First-principles data

Si0.5Ge0.5(100)-(2×1), with one Cl on each dimer atom, Ru atom (bonded to 4 O) of intact adsorbed RuO4, coverage 0.82 per nm²
functional: r2SCAN ΔSCF on r2SCAN+rVV10 geometries
remark: its lab check passed, but had no case like this; one random arrangement of the alloy; its calibration, in a metal, may not carry over; at best metastable, as a reacted form is lower; a bond of the surface opens; less sure, as electrons probably drifted into a level that the hole pulls down; functionals disagree widely; less sure for a transition metal in a compound
core-level Ru 3d5/2 binding energy (from the vacuum level of the adsorbate-free surface, calibrated to one measured line): 289.79 eV

tetragonal ordered Mg₀.₅Zn₀.₅Se (space group P-4m2), Rh substitutional on Mg (Rh_{Mg}), an ordered alloy
functional: DD-RSH-CAM
distance from the Rh atom to its nearest neighbour, Se (charge -1): 2.54 Å
displacement of the Rh atom from the lattice site (charge -1): 0.29 Å